rev-vdW-DF2 gives an ordered monolayer of the carboxylic acid C7H5F9O2 (R-COOH → RCOO* + ½ H2, R = 1H,1H,2H,2H-perfluorohexyl) on clean TiN(100) surface (remark: this kind of calculation missed its lab check) a packing density with the lowest energy per molecule (out of 2.8, 3.2 and 3.74) of 3.20 molecules/nm².

DFT (PBEsol) predicts that the band of the symmetric N-H stretch of weakly hydrogen-bonded NH2 bonded to Si (one mode per cell) at the reacting site after the step Ru(chd)(CO)3 → Ru(chd)(CO)2* + CO (chd = 1,3-cyclohexadiene) on β-Si3N4(0001) with 6.0 NH2 and 6.0 NH per nm² (1.5 nm² cell) (remark: the product may have lower forms) has a mean length of the stretching bonds of 1.022 Å.

r2SCAN on HSE06 geometries gives Pt on Mg's site in MgO in Fm-3m (charge -1, spin 1/2, about D4h symmetry, nucleus: Pt with 6 O at 2.24 to 2.45 Å, part of the defect and with the most spin) (remark: transition-metal guests' couplings missed their lab check; the orbital term is left out, and may be large; in a test radical the isotropic part was over 25% off the all-electron value) an axial ¹⁹⁵Pt hyperfine coupling b (A∥ = a + 2b) of -259 MHz.

DFT (r2SCAN) gives an O atom (bonded to 3 In and 1 Zn; 3.62 Å from the defect) at an O vacancy with one H 3.5 Å away (charge -1; as H on metal; the missing O was bonded to 1 In, 1 Ga and 1 Zn; the metals nearest to the vacant site are Zn at 1.7 Å, In at 1.9 Å, In at 2.4 Å, Zn at 3.3 Å and In at 3.4 Å) in amorphous mixed oxide of indium, gallium and zinc in the atomic proportions 2:1:2 (remark: such values missed their lab check; a learned potential made the glass; it may ionize in a larger cell; metals trap two of the electrons, and in HSE06 such forms are almost never as stable as charge +1; the sign means little, as η is near 1) a quadrupole coupling C_Q of ¹⁷O of -2.09 MHz and a field-gradient asymmetry η of 0.99.

r2SCAN+rVV10 gives a free-standing (0001) film of 6 cation layers cut from wurtzite (P63mc) ZnO (2×2 cell, with 1 × (OH⁻ added on the positive face and H⁺ added on the negative face) per 36 Å² cell) (remark: not checked against measurements) a mean bond length in cation layer 1 (counted from the polarization's positive face) of 1.959 Å, a mean bond length in cation layer 2 (counted from the polarization's positive face) of 1.952 Å, a mean bond length in cation layer 3 (counted from the polarization's positive face) of 1.949 Å, a mean bond length in cation layer 4 (counted from the polarization's positive face) of 1.949 Å, a mean bond length in cation layer 5 (counted from the polarization's positive face) of 1.949 Å and a mean bond length in cation layer 6 (counted from the polarization's positive face) of 1.929 Å.

HSE06 on r2SCAN geometries gives an extra Zn atom in amorphous SiOCN with 11% H (charge +2, Fermi level at mid-gap, mean over cells' lowest sites) (remark: not checked against measurements; the glass is a bond-switching model) a solution energy (against a free Zn atom) of 1.63 eV.

DFT (r2SCAN) gives V_Ta-Pd_Ta in θ-tantalum nitride (at the energy minimum of the migration path) (remark: a rival form or path lies close; not checked against measurements) a relaxation volume of -2.3 Å³.

r2SCAN+rVV10 predicts that the band of the O-H stretch of OH bonded to Zr (the 3rd highest in wavenumber of 3 such; one mode per cell) at the reacting site before the step Zr-O-H* + HfCl4 → Zr-O-HfCl3* + HCl (earlier: ZrCl4 binds at O-H and loses Cl as HCl, then H2O replaces the grafted group's Cl with OH, releasing HCl (three times)) on low-cristobalite SiO₂(101) (single-silanol coverage: 4.9 nm⁻²) (computational cell 1.6 nm² in area) has a mean length of the stretching bonds of 0.963 Å and a Cartesian force constant between the bond's two atoms (along the bond) of 49.4 eV/Å².

LAK on r2SCAN geometries predicts that a Ga atom (bonded to 5 O; 3.89 Å from the defect) at interstitial H (charge +1; as a hydroxyl; nearest metals Ga at 2.5 Å, In at 2.7 Å, In at 3.0 Å, Zn at 3.0 Å and Ga at 3.1 Å) in amorphous In-Ga-Zn oxide (In:Ga:Zn = 1:2:1) (remark: such values missed their lab check; a learned potential made the glass) has a quadrupole coupling C_Q of ⁷¹Ga of 14.4 MHz.

DFT (r2SCAN) gives Br migration by the interstitial mechanism in AuAl2 in Fm-3m (at the highest saddle for diffusion in three dimensions, Br next to 5 Al and 2 Au, host Al displaced off the lattice sites) a shortest Br-Al distance of 2.41 Å, a shortest Br-Au distance of 2.66 Å and a distance of Br from the nearest ideal Al site (a vacated one) of 1.64 Å.

transition-state theory on RPBE//r2SCAN+rVV10 gives the etch step *Pd + *Br → PdBr(g) (the Pd is an adatom, and takes Br from the terrace) on Pd(111) bearing 1.0 terrace Br per nm² (periodic surface cell, 1.05 nm² in area) (remark: not checked against measurements; a higher saddle may lie on the way; its electronic state is in doubt; the products lie above the transition state) a log10 of the rate constant of crossing the barrier in s⁻¹ (25 °C) of 9.9, a log10 of the rate constant of crossing the barrier in s⁻¹ (250 °C) of 11.0 and a log10 of the rate constant of crossing the barrier in s⁻¹ (600 °C) of 11.5.

PBEsol on HSE06 geometries gives Ti on Hf's site in HfO2 in Pca21 (charge -2, spin 1, about C1 symmetry, nucleus: Ti with 7 O at 2.15 to 2.40 Å, part of the defect and with the most spin) (remark: not checked against measurements; the electron may be partly the host's own) a quadrupole coupling eQVzz/h of ⁴⁷Ti of -25.1 MHz.

optB88-vdW//rev-vdW-DF2 gives the reaction NH* → H* + N* on Al/Co-terminated CoAl(110) precovered with 6.6 Al(CH3) per nm² (slab area 0.91 × 10⁻¹⁴ cm² per cell) (remark: not checked against measurements; an adsorbed state may be short-lived) a reaction energy (each species adsorbed separately) of 0.44 eV.

hybrid DFT (HSE06) predicts that V_O-Mg_Ti in rutile (titanium dioxide) (charge -1, spin 1/2, about C1 symmetry, nucleus: O with 2 Ti at 1.83 to 1.97 Å and 1 Mg at 1.97 Å, 1.97 Å from the atom with the most spin) (remark: the sign means little, as η is near 1) has a quadrupole coupling eQVzz/h of ¹⁷O of -1.94 MHz and a field-gradient asymmetry η of 0.92.

r2SCAN+rVV10 predicts that the reaction Si-C + HBr → Si-Br + H-C of one molecule with one Si-C bond in amorphous SiOCN with 11 at.% H (Si₄₀O₄₀N₁₈C₁₀H₁₄ model) (at one 2.03 Å bond picked for a low transition state, with the attacked Si bonded to 1 O, 1 N and 2 C, and the leaving C to 4 Si at angles of 99°, 115° and 116° to the bond, with the molecule beside it, before it reacts) (remark: the glass is a bond-switching model) has a distance from the attacked Si to the leaving C of 2.02 Å, a distance from the attacked Si to the molecule's Br of 3.94 Å, a distance from the molecule's Br to the transferred H of 1.45 Å and a distance from the leaving C to the transferred H of 3.66 Å.

hybrid DFT (HSE06) predicts that the Tc_Si defect in zinc-blende SiGe in F4̄3m, No. 216 (an ordered alloy, charge 0, spin 1/2, about D2d symmetry, nucleus: Ge with 3 Si at 2.40 to 2.41 Å and 1 Tc at 2.42 Å, 2.42 Å from the atom with the most spin, mean of 4 alike) (remark: the isotropic part lacks core polarization) has an isotropic ⁷³Ge hyperfine coupling a of 19.1 MHz and an axial ⁷³Ge hyperfine coupling b (A∥ = a + 2b) of 1.62 MHz.

r2SCAN+rVV10//rev-vdW-DF2 predicts that CH₂CH₂I* on CO-precovered Mo(110), 10.7 CO nm⁻² (slab area 1.12 × 10⁻¹⁴ cm² per cell) (remark: the same calculation in rev-vdW-DF2 missed its lab check on clean surfaces) has a formation energy (against CH4(g), HI(g) and H2(g)) of 2.02 eV.

PW6B95-D3(BJ)//ωB97X-D3(BJ) predicts that MoBr₄ + HCl → MoBr₃Cl + HBr (gas-phase protonolysis) (remark: the same calculation in ωB97M-V missed its lab check on transition metals' reaction enthalpies) has a reaction enthalpy at 298 K of 8.5 kJ/mol.

DFT (r2SCAN) gives an O atom (bonded to 3 In and 1 Zn; 3.81 Å from the defect) at two interstitial H from a split H2 (charge 0; as one H on metal and a hydroxyl; the metals nearest to either H are Zn at 1.7 Å, Zn at 2.0 Å, In at 2.5 Å, In at 2.6 Å and In at 2.6 Å) in amorphous In-Ga-Zn oxide (In:Ga:Zn = 5:1:3) (remark: not checked against measurements; a learned potential made the glass; with the core hole its sign may differ) an initial-state O 1s binding-energy shift (relative to its element's mean in the defect-free film) of -0.30 eV and an initial-state O 1s binding-energy shift (relative to the same atom without the defect) of 0.07 eV.

RPBE//rev-vdW-DF2 predicts that the reaction Zr(N(CH3)2)3(Cp)* + H* → Zr(N(CH3)2)2(Cp)* + HN(CH3)2* on Al-terminated D023-ZrAl3(110) (remark: this method puts whole depositions too far uphill) has a reaction energy (each species adsorbed separately) of -1.48 eV.

r2SCAN+rVV10 predicts that the etch step O2(g) → O (on 1 Mo and 1 S) + O (on 3 Mo) (O2 breaking its O-O bond) on ML MoS₂ with 1/16 of its upper-layer S sites vacant (simulation box with 1.40 nm² in-plane area) (remark: its k-points omit Γ, so the gap may be too wide) has a highest occupied level of the slab (before the step, relative to vacuum) of -6.07 eV and a lowest unoccupied level of the slab (before the step, relative to vacuum) of -4.85 eV.

LAK on r2SCAN geometries predicts that In₂O₃ (Ia-3) doped with manganese to 9.5×10²⁰ cm⁻³ (3.12% of the indium sites) (ordered array of neutral impurities, 6 nearest-neighbor O, pure host's r2SCAN lattice, local symmetry 2, spin-orbit coupling neglected) (remark: not checked against measurements; another form is close in energy, and other methods may prefer it) has a shift of the valence band edge on doping (aligned at the host's cores) of 0.013 eV, a spectral weight kept by the valence band edge of 81 %, a share of the valence band edge on Mn of 1.9 %, a spin splitting of the valence band edge (minority minus majority) of 0.032 eV, a shift of the conduction band edge on doping (aligned at the host's cores) of 0.072 eV and a spectral weight kept by the conduction band edge of 98 %.

r2SCAN on r2SCAN+rVV10 geometries gives a surface Zr atom (bonded to 6 O, and to N of the adsorbate; 0.9 Å below the adsorbate-free surface's top heavy atom; one of 2 alike) beside intact adsorbed SiH(NMe2)3 on bare m-ZrO₂(1̄11) surface (adsorbate coverage of 0.75 per nm²) a Bader charge of Zr (ground state) of 2.62 e and a range of the initial-state Zr 3d5/2 shifts over the like atoms (highest less lowest) of 0.16 eV.

r2SCAN on HSE06 geometries predicts that Y_Hf-La_Hf in HZO in Pc, No. 7 (polar orthorhombic phase, Hf and Zr in alternate (001) planes, charge -1, spin 1/2, about C1 symmetry, nucleus: O with 1 Zr at 2.07 Å, 1 O at 2.13 Å, 1 Y at 2.22 Å and 1 La at 2.29 Å, with the most spin) (remark: this charge is never the stable one) has a quadrupole coupling eQVzz/h of ¹⁷O of -8.61 MHz and a net spin on the atom (in its Voronoi cell) of 0.504 electrons.

r2SCAN+rVV10//rev-vdW-DF2 predicts that the CF₂C(O)CHC(CF₃)O* → CF₃C(O)CHC(CF)O* + F* step on a η2-CuAl(001) slab with Al/Cu termination, Miller indices referred to axes b < c < a (remark: not checked against measurements) has a reaction energy (each species adsorbed separately) of -1.74 eV.

G0W0@ωB97X-D3(BJ)//ωB97X-D3(BJ) gives gaseous SnHMe2 (name: hydridodimethyltin) (remark: not checked against measurements) a binding energy of occupied level 7 (counted from the highest, with levels of like energy grouped) of 14.3 eV, a binding energy of occupied level 8 (counted from the highest, with levels of like energy grouped) of 15.0 eV, a binding energy of occupied level 9 (counted from the highest, with levels of like energy grouped) of 15.6 eV, a binding energy of occupied level 10 (counted from the highest, with levels of like energy grouped) of 22.1 eV and a binding energy of occupied level 11 (counted from the highest, with levels of like energy grouped) of 22.4 eV.

rev-vdW-DF2 with spin-orbit coupling gives 6-layer WSe₂ in the AbA–BcB–CaC–AbA–CaC–AbA stacking order (bottom to top) (site order: bottom to top, uppercase = anion) (remark: not checked against measurements) a share of the conduction band minimum on layer 5 from the bottom of 6 % and a share of the conduction band minimum on layer 6 from the bottom of 2 %.

DFT (r2SCAN) gives Sb diffusion by exchange with a vacancy in rhenium in P6₃/mmc, No. 194 (on the Re sublattice, in a pair with one Re vacancy) a Bader charge of Sb (at the transition state) of 0.08 e, a magnetic moment of Sb (at the transition state) of 0 μB, a relaxation volume (at the transition state) of 2.0 Å³ and a shortest Sb-Re distance (at the transition state) of 2.75 Å.

B3LYP-D4/C-PCM with 12 explicit outer waters predicts that WO₂(C₆H₅O)(OH)₂⁻ (aq) (trigonal bipyramidal, singlet, ligand bound by 1 phenolic O; ligand, in any protonation state: phenolate) has a mean bond length from W to the ligand's phenolic O of 2.007 Å, a mean bond length from W to oxo of 1.753 Å, a mean bond length from W to hydroxide of 1.960 Å, a number of hydrogen bonds donated to the outer waters of 1 and a number of hydrogen bonds accepted from the outer waters of 5.

r2SCAN+rVV10//rev-vdW-DF2 gives the reaction Cu(hfac)(cod)* → Cu(hfac)* + cod* on Al-terminated θ-CuAl2(001) precovered with 1.6 CH3CH(CH2)CH3 per nm² (1.83 nm² cell, cod: 1,5-cyclooctadiene, hfac: hexafluoroacetylacetonate) (remark: the same calculation in rev-vdW-DF2 missed its lab check on clean surfaces' barriers; the layer has a lower arrangement that the search missed; the saddle has no imaginary mode on a rigid slab; the surface itself rearranges; the layer rearranges into a lower form than its reference; the clean surface's value is doubtful; further bonds break past the saddle) an energy of the transition state less that on the clean surface, both relative to the gas of 0.00 eV.

ωB97M-V/C-PCM//B3LYP-D4 gives the cleavage of the Zr-O bond in ZrF₃-OSi(OH)₃ (a model cluster for Zr silicate) by aqueous HF (1 M etchant, 3 more waters treated explicitly, bond from the metal to the incoming group forms first) (remark: this method missed its lab check; the metal has fewer neighbors than in many solids, so may react far more easily than its film; the metal may hold too few waters; ωB97M-V's barriers on metals are below measured ones; forms with a further bridge, which can be much lower, were left out) a Gibbs energy barrier at 25 °C (largest rise from the reactants or any minimum reached first) of 24.5 kJ/mol and a log10 of the Eyring rate per bond in s⁻¹ (25 °C, 1 mol/L of etchant) of 8.5.

hybrid DFT (HSE06) predicts that S on N's site with added H near the interface of SiO2 on the polar faces of GaN (3.9 Å deep in GaN, interface 1, Ga-face (0001) GaN/SiO₂) (remark: one site in one model) has a net spin moment (charge state +2) of 0.00 μB.